Simulation summary

formula & space group & system & theory & result \\
\hline
BaGa3AlThN6 & P1 & - & r2SCAN & bulk elastic modulus 141 GPa \\
Li2Zn4W4SiO16F6 & C2/m & - & r²SCANh & calculated bandgap energy 4.44 eV \\
Na2SrS2 & P-3m1 & - & HSE06 & calculated bandgap energy 3.95 eV \\
HfO2 & Pbcn & (021) surface & r2SCAN & surface energy σ 1.61 J m⁻² \\